DFT results

| Formula | Space group | Case | Theory | Seebeck coefficient without doping at 600 K [μV/K] |
|---|---|---|---|---|
| Sb4Te3Se3 | R3m | temperature: 600, bands: hse06 | Boltzmann transport at a constant relaxation time (r2SCAN's bands fitted to HSE06's, with spin-orbit coupling) | 97 |